DFT results

When ordered MoBr3.5Cl0.5 in Cm, No. 8 is calculated with rVV10, the Hill-averaged shear modulus GH is 10.84 GPa, the Young's modulus (Voigt–Reuss–Hill average) is 28.03 GPa, the maximum phonon frequency at Γ (simulation cell) is 337.6 cm-1, the largest local magnetic moment (spin contribution) is 0.720 μ_B, the ΔH_mix relative to MoBr4 (C2/m) and MoCl4 (C2/m) is 1.862 meV per atom and the isotropic Poisson ratio (VRH) is 0.294.

When Al7 As1 P6 in R3m, No. 160 is calculated with AM05, the calculated largest gap near EF is 1.242 eV and the calculated gap between the highest occupied and lowest unoccupied levels is 1.242 eV.

When Cu7 Pt5 in P3m1, No. 156 is calculated with r2SCAN, the average DOS within approximately ±0.4 eV of the Fermi level is 0.494 states/eV per atom.

We ran HSEsol on Hf5 N4 in I4/m, No. 87 and found that its average DOS within approximately ±0.2 eV of the Fermi level is 0.362 states/eV per atom.